DFT results

the Hf-doped (112̄1)[11̄00] symmetric tilt GB in hcp Ru (substituting for Ru 3.2 Å from the boundary plane, one solute atom per 0.84 nm²) was studied in r²SCAN (remark: this method missed its lab check), where its E_seg relative to a substitutional site in bulk Ru (negative if bound) equals -0.07 eV.